crystal & symmetry & method & remark & formation energy from the elements [eV per atom] & experimental value \\
\hline
ordered Cs$_{0.2}$Rb$_{0.8}$I$_{0.8}$Cl$_{0.2}$ & Immm & hybrid DFT (HSE06) & - & -1.78 & - \\
NbAg$_4$ & I4/m & MACE-MPA-0 (machine-learned potential) & - & 0.28 & - \\
LaScSe$_2$ & R$\bar{3}$m & hybrid DFT (HSE06) & doubtful: it includes the strain energy of another functional's geometry & -1.95 & - \\
MgYIr$_4$ & F$\bar{4}$3m & mBEEF & - & -0.60 & - \\
Mo$_2$RhAl & Pmmm & DFT (r2SCAN) & - & -0.26 & - \\
LaY$_2$F$_3$At$_6$ & Cm & BEEF-vdW & - & -2.38 & - \\
AuBiOS & Cmme & OFR2 & - & -0.69 & - \\
Li$_2$SiF$_6$ & P$\bar{3}$1m & mBEEF & doubtful: it includes the strain energy of another functional's geometry & -3.32 & Li2SiF6 (P321): formation enthalpy -2880 kJ/mol (298.15 K) \\